DD-PBE0 on HSE06 geometries predicts that the Zr–C complex (Zr(Hf)–C(O)) in monoclinic hafnium(IV) oxide (P2_1/c, monoclinic) (charge -1, spin 1/2, on the O site with 4 Hf at a mean 2.20 Å, about C1 symmetry, nucleus: Zr with 6 O at 2.06 to 2.30 Å and 1 C at 2.18 Å, part of the defect, 2.18 Å from the atom with the most spin) (remark: this charge is never the stable one) has an e²qQ/h (⁹¹Zr) of -24.6 MHz and a ∫(ρ↑ − ρ↓) dV over the atom's Voronoi cell of 0.029 electrons.

PBEsol on HSE06 geometries predicts that the Ta–Mg complex (Ta(Hf)–Mg(Hf)) in ordered Hf0.5Zr0.5O2 (Pc, monoclinic) (polar orthorhombic phase, Hf and Zr in alternate (001) planes, charge -2, spin 1/2, about C1 symmetry, nucleus: Zr with 7 O at 2.04 to 2.27 Å, 3.41 Å from the atom with the most spin) (remark: not checked against measurements) has an e²qQ/h (⁹¹Zr) of -20.9 MHz.

DD-PBE0 on HSE06 geometries predicts that the O–Nb complex (O(i)–Nb(Zr)) in m-zirconium(IV) oxide (charge 0, spin 1/2, about C1 symmetry, nucleus: Zr with 7 O at 2.06 to 2.30 Å, 3.13 Å from the atom with the most spin) (remark: this charge is never the stable one; the sign means little, as η is near 1) has an e²qQ/h (⁹¹Zr) of 22.1 MHz.

DD-PBE0 on HSE06 geometries predicts that the Zr–Si complex (Zr(Al)–Si(Al)) in aluminium nitride (charge +1, spin 1/2, about C1 symmetry, nucleus: Zr with 5 N at 2.03 to 2.73 Å, part of the defect and with the most spin) (remark: not checked against measurements) has an e²qQ/h (⁹¹Zr) of -21.0 MHz.